Crystal & Functional & Remark & Result \\
\hline
amorphous silicon boron oxide (Si0.58B0.42O1.79) & r2SCAN+rVV10 & a learned potential made the glass; the cells have voids & 300 K min. thermal conductivity (Cahill-Pohl) 0.92 W/m-K; Cahill minimum lattice thermal conductivity κ_min at high temperature 1.0 W/m-K; P-wave velocity V_P 4.93 km/s; transverse elastic wave velocity 2.92 km/s \\
amorphous Ge-Se-S-Sb (28 at.% Se, 24 at.% S and 7 at.% Sb, balance Ge) & r2SCAN+rVV10 & a learned potential made the glass & site-averaged Ge Born charge 2.14 e; site-averaged S Born charge -2.13 e; site-averaged Sb Born charge 2.28 e; site-averaged Se Born charge -1.82 e \\